Calculated properties

wurtzite gallium(III) nitride in #186, defect pair of a Fe atom occupying a Ga lattice site and a Ca atom occupying a Ga lattice site, charge -1, spin 5/2, about Cs symmetry, nucleus: Ga with 4 N at 1.94 to 1.95 Å, 3.15 Å from the atom with the most spin, mean of 2 alike / r²SCAN on HSE06 geometries (remark: the isotropic part lacks core polarization; in a test radical the isotropic part was over 25% off the all-electron value) / ⁶⁹Ga isotropic hyperfine coupling 7.45 MHz / ⁶⁹Ga anisotropic hyperfine parameter b (A∥ = a + 2b) 0.89 MHz